We ran PBEsol on the band of the bend of OH bonded to Si (the lower in wavenumber of 2 such; one mode per cell) at the reacting site after the step O-HfCl3* + iPrOH → O-HfCl2(OiPr)* + HCl (earlier: HfCl4 binds at O-H and loses Cl as HCl) on α-cristobalite SiO2(101) with 4.9 single silanols per nm² (1.6 nm² cell) (remark: not checked against measurements; another conformer than in r2SCAN+rVV10; the product may have lower forms) and found that its surface-normal component of the infrared intensity per cell is 82 km/mol.
We ran HSE06-D3(BJ)//r²SCAN+rVV10 on the reaction Sn* + NH3(g) → Sn(NH3)* at a top Sn atom (originally bonded to 5 O and 1 F) on fluorine-terminated rutile SnO2(110) at 9.3 F nm⁻² (1.29 nm² cell) (remark: not checked against measurements; a state may be metastable; sensitive to the slab's thickness) and found that its ligand uptake energy (negative = exothermic) is -0.99 eV.
We ran r²SCAN on HSE06 geometries on an oxygen–tellurium defect pair (O_As–Te_As) in zinc-blende GaAs [F-43m] (charge +1, spin 1/2, about C1 symmetry, nucleus: Te with 4 Ga at 2.67 to 2.74 Å, part of the defect, 4.58 Å from the atom with the most spin) (remark: this charge is never the stable one; the isotropic part lacks core polarization; in a test radical the isotropic part was over 25% off the all-electron value) and found that its Fermi contact hyperfine coupling of ¹²⁵Te is -1.04 MHz and its anisotropic ¹²⁵Te hyperfine constant b (A∥ = a + 2b) is -8.93 MHz.
When an aluminum–zirconium defect pair (Al_Hf–Zr_Hf) in monoclinic HfO2 [P21/c] (charge 0, spin 1/2, about C1 symmetry, nucleus: Zr with 7 O at 2.05 to 2.42 Å, part of the defect, 4.75 Å from the atom with the most spin) is calculated with HSE06 (remark: a lower, rearranged state exists; the isotropic part lacks core polarization), the ⁹¹Zr anisotropic hyperfine coupling constant b (A∥ = a + 2b) is -0.08 MHz.
When manganese at the aluminum position in tetragonal GaAlSb2 [P-4m2] (an ordered alloy) is calculated with r²SCAN+rVV10 with HSE06 band edges (remark: spin-orbit coupling matters here, and is left out; less sure for a partly filled d or f shell; this method missed its lab check), the acceptor ionization energy (0/−) is 0.12 eV and the (0/−) acceptor level below the conduction band is 0.97 eV.
We ran r²SCAN on an O atom (neighbours Ga at 1.85 Å (which has 3 O), Ga at 1.86 Å (6 O), Zn at 1.99 Å (4 O); 3.16 Å from the defect) at an O vacancy holding one H (charge -1; as H on metal; the missing O was bonded to 2 Ga and 1 Zn; nearest metals Ga at 1.5 Å, Ga at 1.5 Å, Zn at 2.0 Å, Zn at 3.8 Å and In at 3.8 Å) in amorphous InGaZnO4 (a-InGaZnO4) (remark: not checked against measurements; a learned potential made the glass; metals trap two of the electrons, and in HSE06 such forms are almost never as stable as charge +1; without the cell's charged background, about 0.2 eV higher per unit of positive charge; with the core hole its sign may differ) and found that its O 1s binding energy shift in the initial-state approximation, relative to the O mean in the pristine film is -0.34 eV and its O 1s binding energy shift in the initial-state approximation, relative to the same atom without the defect is -0.38 eV.
When an arsenic–phosphorus defect pair (As_Si–P_C) in 4H-SiC [P63mc] (on the hexagonal site of C and the quasi-cubic site of Si, net spin 1 μB at charge +1 and 0 μB at charge 0) is calculated with r²SCAN (remark: one charge is never the lowest (negative U); the same atoms are lower as another defect; such values missed their lab check), the PL FWHM (0 K, hole capture, initial charge 0) is 0.40 eV.
When an ordered monolayer of the alkyne C20H38 (R-C≡CH → RCC* + ½ H2, R = octadecyl) on bare Al(111) (3.63 molecules per nm², 1 per cell) is calculated with BEEF-vdW on rev-vdW-DF2 geometries (remark: not checked against measurements), the work function of the bare surface is 4.29 eV.
We ran B3LYP-D4/C-PCM on the second transition state in the aqueous cleavage of the Si-O bond of SiF3-OSiH3 (a cluster model of SiO2) by H2F3⁻ (3 further explicit waters, etchant at 1 mol/L, associative path; at this point: Si-F forms and 4 H transfers) and found that its Si(central)–O(leaving) bond length is 1.698 Å, its abs(ν_imag) is 45 cm^-1, its r(Si–F, forming) is 2.607 Å and its angle of the bond being formed to the leaving-group bond is 79 °.
We ran r²SCAN on interstitial O near the HfO2/Si(001) interface (6.5 Å into the amorphous HfO2 from interface 1, the upper (001) face of Si against HfO2, bonded to 3 Hf + 1 O at charge 0, bonded to 3 Hf at charge -2) (remark: one site in one model; one charge is only metastable; includes a wider rearrangement of the stack; its depth differs with its charge; the same calculation in HSE06 missed its lab check) and found that its (0/-2) charge transition level above the Si VBM is -1.26 eV.
When an O atom (bonded to 1 Ga and 2 Zn; 3.59 Å from the defect) at interstitial H (charge -1; as H on metal; nearest metals Ga at 1.5 Å, Zn at 2.2 Å, Ga at 2.7 Å, Ga at 3.0 Å and Ga at 3.3 Å) in amorphous Ga-Zn oxide (Ga:Zn = 5:1) is calculated with LAK on r²SCAN geometries (remark: such values missed their lab check; a learned potential made the glass; usually not the lowest form at this charge; includes a lasting rearrangement of the glass), the nuclear quadrupole coupling constant C_Q of ¹⁷O is 4.81 MHz.
We ran BEEF-vdW on rescaled rev-vdW-DF2 geometries on Mg-doped Ru(10-11) (one substitutional Mg in the topmost layer) (remark: the same calculation in rev-vdW-DF2 missed its lab check on pure metals) and found that its Mg-for-Ru substitution energy vs. solid magnesium and ruthenium is -1.01 eV and its segregation energy relative to the equivalent site 4.4 Å below the surface (negative if this site is favored) is -1.55 eV.